First-principles data

| formula | symmetry | case | method | volume change [%] |
|---|---|---|---|---|
| tetragonal Y₃Si₆N₁₁ | P4bm, #100 | under 3 GPa pressure | DFT (PBE) | -2.057 |
| tetragonal PbSnO₂Se | I4mm, #107 | under 9 GPa pressure | DFT (PBEsol) | -9.826 |
| Ga2NCl | P-6m2 | at 8 GPa | rev-vdW-DF2 | -18.31 |
| Pb3Ti2SiO9 | P4/mmm | at 10 GPa | DFT (PBEsol) | -4.540 |
| rhombohedral CuIn | R3̄m, #166 | under 15 GPa pressure | DFT (PBE) | -14.27 |
| tetragonal BaMnSb₂ | I4/mmm, #139 | under 1.5 GPa pressure | DFT (PBE) | -3.636 |
| HfPt6Si6 | P6/mmm | at 5 GPa | DFT (PBEsol) | -2.390 |
| Ru4Pt2NiAl7 | P4mm | at 8 GPa | r2SCAN meta-GGA | -3.452 |
| Ruddlesden-Popper Ba₂PbO₄ | - | under 20 GPa pressure | DFT (PBE) | -14.83 |
| tetragonal MgTiO₃ | I4/mcm, #140 | under 2 GPa pressure | DFT (PBE) | -1.114 |
| trigonal Sn₄PtTe₁₀ | P3̄m1, #164 | under 6 GPa pressure | rev-vdW-DF2 | -8.766 |
| trigonal Si₄C₃Ge | P3m1, #156 | under 4.5 GPa pressure | rev-vdW-DF2 | -6.046 |
| hexagonal IrAgGa₆ | P6̄m2, #187 | under 4 GPa pressure | DFT (PBEsol) | -3.914 |
| tetragonal ordered Zr₀.₅Ti₀.₅S₂ | P4̄m2, #115 | under 8 GPa pressure | DFT (PBEsol) | -6.580 |
| ScInAl2N4 | P3m1 | at 3 GPa | DFT (PBEsol) | -1.745 |
| BaAl2ZrO6 | P4/mmm | at 10 GPa | DFT (PBEsol) | -4.395 |